W (Pm-3n, no. 223), I bound to a monovacancy, most stable of the nonequivalent W vacancy sites, I neighboring 14 W | RPBE on rescaled r2SCAN geometries (remark: not checked against measurements; the small cell strains the interstitial, raising its energy) | binding energy of interstitial I to the vacancy (positive if they attract, without zero-point energy) 10.04 eV | binding energy of interstitial I to the vacancy (positive if they attract, with zero-point energy from r2SCAN) 10.06 eV
amorphous-phase GeSe, reaction Ge-Ge + H2S → Ge-SH + H-Ge of one molecule with one Ge-Ge bond, attack on Ge bonded to 2 Se and 1 Ge at one representative 2.72 Å bond, displacing Ge bonded to 2 Se and 2 Ge at 114°, 115° and 127° to the breaking bond | PBE0-D3(BJ) on r2SCAN+rVV10 geometries (remark: barely checked against measurements; a learned potential made the glass; other bonds change too; probably about 0.2 eV too low, to judge by coupled cluster on molecules) | activation barrier (from the molecule's lowest state beside the bond) 0.28 eV
Bi_1 on Pt(111), unreacted with the surface | r2SCAN+rVV10 (remark: this method missed its lab check; the program warned about an electronic state) | binding energy against the free atom (positive if bound) 4.62 eV
fluorinated (-111) face of monoclinic-phase HfO2 carrying 18.3 fluorine atoms per square nanometer, surface F atom (bonded to Hf, and to Mo of the adsorbate; level with the adsorbate-free surface's top heavy atom) beside intact adsorbed MoOCl4, surface coverage 0.76 nm⁻² | r2SCAN+rVV10 (remark: the surface is metastable, as it has a lower form) | bond length F-Hf 1.94 Å | bond length F-Mo (to the adsorbate) 2.46 Å
interstitial H near the interface of SiO2 on Si0.5Ge0.5(001) strained to Si, 4.0 Å into the Si0.5Ge0.5 from interface 2, bonded to 2 Si at charge +1, bonded to 1 Si at charge -1 | HSE06 (remark: one site in one model; shallow levels aren't counted; its depth differs with its charge) | stable charge with the Fermi level at the VBM of Si0.5Ge0.5 1 e | stable charge with the Fermi level at the CBM of Si0.5Ge0.5 -1 e
a single W adatom at a close-packed step of V(110) | r2SCAN+rVV10 (remark: the adatom is metastable, as it's lower once it enters or rearranges the surface) | energy at the step's foot relative to the terrace -0.810 eV
bare (100)-oriented MgO surface, one impact of a neutral 50 eV Ar atom, incident along the normal, on a line that passes 1.09 Å from O at the top and 1.11 Å from Mg at the top, slab at 0 K | r2SCAN molecular dynamics (remark: not checked against measurements; one trajectory, not a mean) | number of the slab's bonds left broken 0.00
surface reaction IrH(PF3)4(ads) → IrH(PF3)3(ads) + PF3(ads) on NH-covered Ir(111) (5.6 NH per nm²), periodic surface cell of 1.61 square nanometres | harmonic transition-state theory on RPBE//rev-vdW-DF2 (remark: the layer has a lower arrangement that the search missed; the barrier may be too high, as the path starts above the reactants' lowest state; the layer rearranges into a higher form than its reference, and a lower one may exist; the search may have missed a lower arrangement of the layer; a lower path, on which other bonds change too, may exist; only an estimate, as no saddle converged; may be too fast, as any rise to the separated fragments isn't counted; the reactant is unbound in this method, so this means little) | log10 of the forward rate constant in s⁻¹ (200 °C) -9.4 | log10 of the forward rate constant in s⁻¹ (300 °C) -5.8 | log10 of the forward rate constant in s⁻¹ (400 °C) -3.3
(101)-oriented α-cristobalite SiO2 with a single-silanol surface concentration of 4.9 × 10¹⁴ cm⁻², surface O atom (bonded to H and Si, and to Zr of the adsorbate; 0.1 Å above the adsorbate-free surface's top heavy atom) beside the adsorbed product of the step O-Zr(NMe2)3* + O → O-Zr(NMe2)2(NMeCH2)* + OH (earlier: Zr(NMe2)4 binds at O-H and loses NMe2 as HNMe2), surface coverage 0.61 nm⁻² | HSE06 ΔSCF on r2SCAN+rVV10 geometries (remark: its lab check passed, but had no case like this; the product may have lower forms) | core-level O 1s binding energy (from the vacuum level of the adsorbate-free surface, calibrated to one measured line) 538.94 eV | core-level O 1s binding-energy shift (relative to the substrate's own line) 0.99 eV
additional O atom in a-W64B20N16, one cell, ground-state site, nearby W at 1.99, 2.19, 2.21 and 2.27 Å | r2SCAN (remark: a most stable site has a host atom moved to another place, and a lower one may have been missed; a learned potential made the glass) | Bader charge of O -1.21 e | rough partial volume of O 4.3 Å³ | largest displacement of a host atom (one of N) 2.44 Å
Ga2O3 with an amorphous structure, O atom (bonded to 4 Ga; 3.58 Å from the defect) at an O vacancy (charge +2; the missing O was bonded to 3 Ga; nearest metals Ga at 1.7 Å, Ga at 2.0 Å, Ga at 2.8 Å, Ga at 3.3 Å and Ga at 3.3 Å) | r2SCAN (remark: such values missed their lab check; a learned potential made the glass; includes a lasting rearrangement of the glass) | quadrupole coupling C_Q of ¹⁷O 2.07 MHz | field-gradient asymmetry η 0.20
diffusion of the interstitial C along the coincidence interface of tetragonal MoSi2(110) with N-terminated WC-type TaN(0001), matched at 4:9 surface cells, rotated by 0.1°, TaN strained by 2.8% and 2.5% | PBEsol (remark: the same calculation in r2SCAN missed its lab check; an idealized interface; metastable, as the host can rebuild around the defect; some host atoms leave their sites in the lowest form) | migration barrier (along [-111]) 1.59 eV | migration barrier (in the plane, perpendicular to [-111]) 1.59 eV | migration barrier in the easiest direction minus the bulk's 1.18 eV | migration barrier in the easiest direction minus the bulk's, plus the segregation energy -2.00 eV
amorphous In-Ga-Zn oxide (In:Ga:Zn = 2:3:1), In atom (bonded to 6 O; 2.86 Å from the defect) at interstitial H (charge -1; as a hydroxyl; nearest metals Ga at 2.3 Å, Ga at 2.3 Å, Ga at 2.7 Å, In at 2.8 Å and In at 2.9 Å) | HSE06 on r2SCAN geometries (remark: such values missed their lab check, which had only other elements; a learned potential made the glass; metals trap two of the electrons, and in HSE06 such forms are almost never as stable as charge +1) | quadrupole coupling C_Q of ¹¹⁵In -167 MHz
bare GaN(10-10), band of the antisymmetric Ga-N stretch of N bonded to three Ga and Si (the higher in wavenumber of 2 such; one mode per cell) at the reacting site after the step SiMe3(NMe2) → SiMe3* + NMe2*, 1.0 nm² cell | PBEsol (remark: not checked against measurements; the product may have lower forms; rough, from few k-points) | infrared intensity (per cell, summed over both in-plane directions) 380 km/mol
amorphous gallium zinc oxide with an atomic Ga:Zn ratio of 2:1, Ga atom (bonded to 4 O; 3.50 Å from the defect) at interstitial H (charge +1; as a hydroxyl; nearest metals Zn at 2.4 Å, Ga at 2.4 Å, Ga at 2.6 Å, Zn at 2.6 Å and Ga at 2.8 Å) | r2SCAN (remark: such values missed their lab check; a learned potential made the glass; includes a lasting rearrangement of the glass) | quadrupole coupling C_Q of ⁷¹Ga 16.3 MHz | field-gradient asymmetry η 0.10
dissociation step [Pd(C2H3O2)(H2O)3]⁺ = [Pd(C2H3O2)(OH)(H2O)2] + H⁺ (aqueous), ligand, in any protonation state: acetate | PBE0-D3(BJ)/SMD//B3LYP-D4 with no outer waters and a literature proton hydration energy (remark: the same calculation in ωB97M-V/SMD missed its lab check; the method's mean absolute error on like measurements is 4.1 log units) | pKa at 25 °C 3.9
Rh(acac)(cod) + SiH2Cl2 → Rh(SiHCl2)(cod) + Hacac (gas phase), Hacac: acetylacetone (enol), acac: acetylacetonate, cod: 1,5-cyclooctadiene | transition-state theory with Eckart tunneling on PW6B95-D3(BJ)//ωB97X-D3(BJ) (remark: not checked against measurements) | log10 of the rate constant in cm³ molecule⁻¹ s⁻¹ (100 °C, high-pressure limit) -24.7 | log10 of the rate constant in cm³ molecule⁻¹ s⁻¹ (200 °C, high-pressure limit) -22.6 | log10 of the rate constant in cm³ molecule⁻¹ s⁻¹ (300 °C, high-pressure limit) -21.2 | log10 of the rate constant in cm³ molecule⁻¹ s⁻¹ (400 °C, high-pressure limit) -20.2
an O vacancy with added 2 F near the interface of Si4O5N2 on Si(001), 0.6 Å into the amorphous Si4O5N2 from interface 1 | HSE06 (remark: one site in one model; its depth differs with its charge; not checked against measurements) | binding energy (positive if bound) relative to 2 free F atoms (charge 0 before and after) 11.25 eV | binding energy (positive if bound) relative to 2 free F atoms (Fermi level at the VBM of Si) 11.25 eV | binding energy (positive if bound) relative to 2 free F atoms (Fermi level at mid-gap of Si) 11.25 eV | binding energy (positive if bound) relative to 2 free F atoms (Fermi level at the CBM of Si) 11.25 eV
4H-SiC (P63mc), Cl on C's site next to P on Si's site, 4H polytype, charge +1, Cs symmetry, local vibrational mode: the 3rd highest of 3, mostly of atoms other than the defect's P, in a phonon gap | r2SCAN | share of the mode's kinetic energy (on a C 1.81 Å from the defect's P, the highest in share of 3 such) 0.42 | share of the mode's kinetic energy (on a C 1.81 Å from the defect's P, the 2nd highest in share of 3 such) 0.14 | share of the mode's kinetic energy (on a Si 2.46 Å from the defect's P) 0.11 | share of the mode's kinetic energy (on a C 1.81 Å from the defect's P, the 3rd highest in share of 3 such) 0.05 | share of the mode's kinetic energy (on a Si 2.47 Å from the defect's P, the higher in share of 2 such) 0.04 | share of the mode's kinetic energy (on a Si 2.47 Å from the defect's P, the lower in share of 2 such) 0.02
zinc-blende SiGe, defect pair of B at the Ge position and a Si vacancy (BGe–VSi), an ordered alloy, charge -1, C3v symmetry, local vibrational mode: the 2nd highest of 3, in a phonon gap | HSE06 at r2SCAN's lattice (remark: its lab check passed, but had no case like this; the ground state's spin is unsure; another spin is lower in r2SCAN) | harmonic wavenumber (64-site cell, one k-point) 292 cm-1
TaTiN2 (I41/amd, no. 141), Pd at the Ta position (PdTa), ordered phase of the alloy | r2SCAN | Bader charge of Pd 0.16 e | magnetic moment of Pd 0 μB | relaxation volume 4.9 Å³ | shortest Pd-N distance 2.00 Å
underdense amorphous InGaZnO4 of density 5.53 g/cm³, In atom (bonded to 5 O; 3.33 Å from the defect) at interstitial H (charge +1; as a hydroxyl; nearest metals In at 2.7 Å, In at 2.8 Å, In at 3.0 Å, Ga at 3.2 Å and Ga at 3.3 Å) | r2SCAN (remark: such values missed their lab check, which had only other elements; a learned potential made the glass; includes a lasting rearrangement of the glass) | quadrupole coupling C_Q of ¹¹⁵In -220 MHz | field-gradient asymmetry η 0.68
gaseous GeH3(NEt2), name: (diethylamino)germane | binary-encounter-Bethe (BEB) theory on G0W0 levels//ωB97X-D3(BJ) (remark: not checked against measurements) | electron-impact ionization rate coefficient (Maxwellian electrons, kT = 2 eV) 5e-16 m³/s | electron-impact ionization rate coefficient (Maxwellian electrons, kT = 3 eV) 3.9e-15 m³/s | electron-impact ionization rate coefficient (Maxwellian electrons, kT = 5 eV) 2.6e-14 m³/s | electron-impact ionization rate coefficient (Maxwellian electrons, kT = 10 eV) 1.3e-13 m³/s
ZrO2(-111) (monoclinic, fluorinated surface, 18.0 F/nm²), reaction Zr* + 4 F* + 3 HNMe2(g) → Zr vacancy + ZrF(NMe2)3(g) + 3 HF(g) at a top Zr atom (originally bonded to 6 F; already out on the surface, 6.4 Å from its lattice site), reconstructed surface, 1.33 nm² cell | HSE06-D3(BJ)//r2SCAN+rVV10 (remark: r2SCAN+rVV10 missed its lab check on which materials etch; the last uptake includes an O atom's return to its site; the surface has many rebuilt forms, and lower ones may exist; the surface is metastable, as it has a lower form) | overall reaction energy per atom removed 5.81 eV
reactant complex of the gas-phase ligand exchange Mo((CH3)3CN)2(N(CH3)2)2 + BH3 → MoH((CH3)3CN)2(N(CH3)2) + BH2N(CH3)2, calculated as a singlet | r2SCAN-D4//ωB97X-D3(BJ) (remark: not checked against measurements) | enthalpy at 298 K relative to the separated reactants -175.1 kJ/mol
amorphous TiSi2O6, one CO molecule | PBE0-D3(BJ) on r2SCAN+rVV10 geometries (remark: not checked against measurements; a learned potential made the glass; in some cells counted from a lower form of the glass) | solution energy at the lowest site (from the free gas, negative if bound, median over 5 cells) -0.34 eV
2H-AlN, defect pair of Ge at the Al position and Li at the Al position (GeAl–LiAl), charge 0, spin 1/2, about Cs symmetry, nucleus: Al with 4 N at 1.87 to 1.90 Å, 1.89 Å from the atom with the most spin | DD-PBE0 on HSE06 geometries | quadrupole coupling eQVzz/h of ²⁷Al 4.57 MHz | net spin on the atom (in its Voronoi cell) -0.001 electrons
short-circuited Mo(110)/HfO2(001)/Mo(110) capacitor with a polar Pca2_1 film, 8 cation planes thick, bcc Mo strained to fit the film, abrupt single-domain model, polarization counted from cubic fluorite, with 1/2 O added and 1/2 H added for each outermost cation at its top interface, polarized toward the top interface | r2SCAN+rVV10 (remark: not checked against measurements) | out-of-plane electric field in the film (negative if it opposes the polarization) -0.8 MV/cm
AuAl2 (Fm-3m), Sc migration by the vacancy mechanism, on Al's site, paired with a vacancy of Al | PBEsol on r2SCAN geometries (remark: not checked against measurements; activation energies built on it missed their lab check) | migration barrier (in all three dimensions) 0.96 eV | top of the highest hop in which the guest moves (above the lowest guest-vacancy pair) 0.42 eV
diamond cubic Si (Fd-3m, no. 227), defect pair of Pt at a substitutional site and Sn at a substitutional site (PtSi–SnSi), charge +1, spin 1/2, about Cs symmetry, nucleus: Si with 3 Si at 2.34 to 2.36 Å and 1 Pt at 2.35 Å, with the most spin | DD-PBE0 on HSE06 geometries | net spin on the atom (in its Voronoi cell) 0.189 electrons
the gas-phase ion-pair formation e⁻ + NbF5(SMe2) → NbF4(SMe2)⁺ + F⁻ + e⁻ | B2GP-PLYP-D3(BJ)//ωB97X-D3(BJ) (remark: not checked against measurements) | thermochemical threshold energy at 0 K 9.05 eV
sapphire (Al2O3), defect pair of C at the Al position and La at the Al position (CAl–LaAl), charge 0, C1 symmetry, local vibrational mode: the 3rd highest of 3, mainly a stretch of O-C | r2SCAN (remark: its lab check passed, but had no case like this) | isotope shift of the harmonic wavenumber (¹³C in place of ¹²C at the defect's C) -8.8 cm-1 | isotope shift of the harmonic wavenumber (¹⁸O in place of ¹⁶O at an O 1.44 Å from the defect's C) -17.7 cm-1